InHgPd3Mg [P3m1, #156] | DFT-r2SCAN | mismatch between the filled Pd d states and copper's: 0.07 eV
half-Heusler PdMgSb | DFT-r2SCAN | mismatch between the filled Pd d states and copper's: 0.23 eV